crystal	space group	case	method	result
MgCdGe2P4	I-4	-2.4% biaxial strain in the (001) plane	DFT (PBEsol)	hole mass (harmonic mean over directions) 0.254 m_e; energy relative to the unstrained cell 7.539 meV/atom; mean in-plane stress, positive in tension -2.307 GPa
MgZnGe2O6	R3	-2.4% uniaxial strain along [11-20]	mBJ	hole mass (harmonic mean over directions) 2.250 m_e
Mg3Cd5Se2Te6	R3m	-	DFT-LDA	hole mass (harmonic mean over directions) 0.254 m_e
LaScO3	P3m1, No. 156	at 1.5 gigapascals	r2SCAN meta-GGA	hole mass (harmonic mean over directions) 2.020 m_e
Pb2AlNbO6	P4/mmm	-	DFT (PBE)	hole mass (harmonic mean over directions) 0.456 m_e
Zr3Cl4F2	-	2D sheet, uniaxial strain of +0.75% in the sheet plane, transverse to the shortest primitive vector	PW91	hole mass (harmonic mean over directions) 0.527 m_e
CdZnC4N4S4	I-4, No. 82	+2.4% uniaxial deformation along [001]	DFT (PBE)	hole mass (harmonic mean over directions) 5.774 m_e
InGa2PAs2	Imm2, No. 44	-3% (001) biaxial strain	DFT (PBEsol)	hole mass (harmonic mean over directions) 0.075 m_e; energy relative to the unstrained cell 15.04 meV/atom; mean in-plane stress, positive in tension -3.483 GPa